Computed values

clean anatase TiO2(101) surface, etch step F2(g) → F (on 1 O) + F (on 1 Ti) (F2 breaking its F-F bond), computational cell spanning 1.16 nm² in the surface plane by r²SCAN+rVV10 -> F-F distance at the transition state (a bond that the reaction breaks) 1.45 Å